{"compound": "BaPd₂Sn₂ intermetallic", "space_group": "C2/m, monoclinic", "method": "DFT-r2SCAN", "density of electronic states g(E) within roughly 0.2 eV on either side of the Fermi level [states/eV per atom]": 0.523, "orientationally averaged unscreened plasma frequency [eV]": 4.319, "direction-averaged ρλ [10⁻¹⁶ Ω m²]": 17.22}
{"compound": "Ti₃Ru intermetallic", "space_group": "Immm, orthorhombic", "method": "DFT-PBEsol", "density of electronic states g(E) within roughly 0.2 eV on either side of the Fermi level [states/eV per atom]": 1.095, "average Fermi velocity [10⁵ m/s]": 2.766}
{"compound": "SnTiSe₂Te₂", "space_group": "P3m1, trigonal", "method": "rev-vdW-DF2", "density of electronic states g(E) within roughly 0.2 eV on either side of the Fermi level [states/eV per atom]": 0.433}
{"compound": "PtPd₃ intermetallic", "space_group": "P-6m2, hexagonal", "method": "rSCAN", "density of electronic states g(E) within roughly 0.2 eV on either side of the Fermi level [states/eV per atom]": 2.068, "average Fermi velocity [10⁵ m/s]": 2.604}
{"compound": "CuAl₅ intermetallic", "space_group": "Pmmm, orthorhombic", "method": "vdW-DF-cx", "density of electronic states g(E) within roughly 0.2 eV on either side of the Fermi level [states/eV per atom]": 0.343}
{"compound": "Mo2Pd5Ir", "space_group": "Amm2", "method": "LDA (VWN)", "density of electronic states g(E) within roughly 0.2 eV on either side of the Fermi level [states/eV per atom]": 0.801}
{"compound": "MoPd₈ intermetallic", "space_group": "I4/mmm, tetragonal", "method": "OFR2", "density of electronic states g(E) within roughly 0.2 eV on either side of the Fermi level [states/eV per atom]": 0.889}
{"compound": "HfZrInAl intermetallic", "space_group": "P4mm, tetragonal", "method": "MS2", "density of electronic states g(E) within roughly 0.2 eV on either side of the Fermi level [states/eV per atom]": 0.696, "average Fermi velocity [10⁵ m/s]": 4.054}